Simulation summary

Task: estimate the HISS result for substitutional N on the O site in amorphous In-Ga-O (In:Ga = 3:1) (on a threefold O site with Ga (1.84, 1.88 Å) and In (2.18 Å) neighbors in the defect-free host, Fermi energy at the conduction band edge, with respect to ½N2 and ½O2) (remark: a learned potential made the glass; not checked against measurements, and a related check on crystals missed; a single hole may be bound too weakly; one site in one model).
Answer: formation energy (charge 0) 4.83 eV